DFT results

1. molybdenum hemicarbide (Pbcn), Cu impurity, chemical potentials bounded by the elemental phases or spontaneous vacancy formation, competing compounds not considered: r2SCAN meta-GGA (remark: not checked against measurements) equilibrium E_a for interstitial diffusion from the ground-state site, Mo-rich 3.80 eV, equilibrium E_a for interstitial diffusion from the ground-state site, C-rich 4.05 eV